Calculated properties

DFT (r2SCAN) predicts that boundary diffusion of interstitial H along the [001]-axis Σ5 (310) symmetric tilt grain boundary in CsCl-type RuAl (remark: not checked against measurements) has a segregation energy from the same defect in bulk RuAl (negative if bound) of -0.45 eV.